## Lu4AsP3 (space group Pm-3m)
DFT-PBEsol results
remark: doubtful
formation energy: -1.57 eV/atom

## C$_2$Hf$_4$N$_3$W (space group I4mm, No. 107)
SevenNet-l3i5 (machine-learned potential) results
formation energy: -1.20 eV/atom

## Hg$_3$MgTe$_4$ (space group R3m, No. 160)
PBEsol+SOC results
remark: doubtful: it includes the strain energy of another functional's geometry
formation energy: -0.31 eV/atom

## BrRhSe (space group P3m1, No. 156)
rev-vdW-DF2 results
formation energy: -0.55 eV/atom

## CoCuTi (space group Cmcm, No. 63)
RPA@PBEsol results
remark: doubtful: it includes the strain energy of another functional's geometry
formation energy: -0.21 eV/atom

## SSe$_7$Sn$_3$Zr (space group Cm, No. 8)
r2SCAN+rVV10 results
formation energy: -0.71 eV/atom

## Al$_3$CrNi$_2$ (space group P4/mmm, No. 123)
DFT-PBEsol results
remark: not the ground state
formation energy: -0.43 eV/atom

## AgBaO$_4$P (space group P$\bar{4}$2$_1$m, No. 113)
SevenNet-0 (machine-learned potential) results
formation energy: -2.11 eV/atom

## Fe$_3$Ir$_4$ (space group I4/mmm, No. 139)
DFT-PBEsol results
remark: doubtful
formation energy: 0.01 eV/atom

## Al$_3$CoHf$_3$PdPt (space group P$\bar{6}$, No. 174)
DFT-PBEsol results
formation energy: -0.80 eV/atom

## C$_3$Si$_5$ (space group Pmm2, No. 25)
DFT-r2SCAN results
formation energy: 0.50 eV/atom

## O$_6$ScTaZr (space group P$\bar{3}$1c, No. 163)
SevenNet-0 (machine-learned potential) results
formation energy: -3.19 eV/atom